First-principles data

## RuMo3Si8 [Cmmm], neutral Mo vacancy (site 1 of 2), 24-atom cell
PW91 results
DOS within ~0.4 eV of EF: 0.371 states/eV per atom

## rock-salt RbBr [Fm3̄m, no. 225], neutral lithium interstitial defect, 32 atoms/cell
optB88-vdW results
remark: doubtful: the moment doesn't fit the electron count, so bands are partly filled on this k-mesh
computed maximum gap around the Fermi energy: 4.104 eV
computed energy separation between the highest filled and lowest empty states: 0.000 eV
experimental value: undoped RbBr (rocksalt, Fm-3m): band gap 7.4 eV

## diamond-cubic Ge [Fd-3m], (111) surface, 16.6 Å film, hydrogen-capped
GGA-PBEsol results
IP: 4.36 eV

## R8 Si(101̄0) surface [R3̄, no. 148], H-capped slab of thickness 6.1 Å
GGA-PBE results
IP: 5.05 eV